Calculated properties

Crystal; Symmetry; System; Method; Remark; Result
Mn3Ge; P6_3/mmc; gallium on the germanium site (GaGe), doped with 16.7% gallium; MS2; doubtful: the cells may be in different spin or electronic states, so their differences needn't come from the stated change; "near-Fermi-level density of states (DOS, window half-width ≈ 0.4 eV) 0.756 states/eV per atom; spin polarization near EF 6.16 %; total spin magnetic moment of the cell 28.45 μ_B; maximum site-projected spin moment 2.149 μ_B"
CuMn2S4; I41/amd; Ge substituting for Mn, 1 in 8; PBEsol; -; "near-Fermi-level density of states (DOS, window half-width ≈ 0.4 eV) 0.425 states/eV per atom; spin polarization near EF -64.86 %; total spin magnetic moment of the cell 16.98 μ_B; maximum site-projected spin moment 2.404 μ_B"
Mg3Sc12Zr; P4/mmm; Cd substituting for Sc (site 2 of 5), 1 in 24; PBEsol; -; near-Fermi-level density of states (DOS, window half-width ≈ 0.4 eV) 1.614 states/eV per atom
HfV2WN2; P4mm; phosphorus on the nitrogen site (P_N) (next to 4 Hf, 1 V and 1 W), doped with 12.5% phosphorus; rSCAN; -; near-Fermi-level density of states (DOS, window half-width ≈ 0.4 eV) 0.542 states/eV per atom
TiCoSi; P-62m; -; SOGGA11; doubtful: the average over energy may be far from the value at the Fermi level itself, and can even change the other way; near-Fermi-level density of states (DOS, window half-width ≈ 0.4 eV) 0.711 states/eV per atom
LaY3Po4; Pm-3m; bismuth on the polonium site (BiPo) (next to 2 La and 4 Y), substitution level 1/16; PBEsol; -; near-Fermi-level density of states (DOS, window half-width ≈ 0.4 eV) 0.702 states/eV per atom
Zr3Se2; I4/mmm; C substituting for Se, 10% C; PBEsol; -; near-Fermi-level density of states (DOS, window half-width ≈ 0.4 eV) 0.639 states/eV per atom
SrPt2Cd4; P4_2/mnm; iridium on the platinum site (IrPt), substitution level 1/8; HSE06; -; near-Fermi-level density of states (DOS, window half-width ≈ 0.4 eV) 0.320 states/eV per atom
VSbRh6; P4/mmm; -; r2SCAN; -; "near-Fermi-level density of states (DOS, window half-width ≈ 0.4 eV) 0.669 states/eV per atom; energy relative to the composition-weighted average of VRh3 and SbRh3 in their Pm-3m forms 5.024 meV atom⁻¹"
W4Mo3C7; P-6m2; hafnium on the tungsten site (HfW) (site 2 of 2), doped with 25% hafnium; r²SCAN+SOC; -; near-Fermi-level density of states (DOS, window half-width ≈ 0.4 eV) 0.298 states/eV per atom
Ca6RuO8; Fm-3m; Ir substituting for Ru, 1 in 4; vdW-DF-C09; -; "near-Fermi-level density of states (DOS, window half-width ≈ 0.4 eV) 0.275 states/eV per atom; spin polarization near EF -68.46 %; total spin magnetic moment of the cell 7 μ_B; maximum site-projected spin moment 1.548 μ_B"
Ta2Sn3S2Se8; P3m1; phosphorus on the sulfur site (PS) (next to 3 Ta), substitution level 1/6; r²SCAN+D3(BJ); -; near-Fermi-level density of states (DOS, window half-width ≈ 0.4 eV) 0.293 states/eV per atom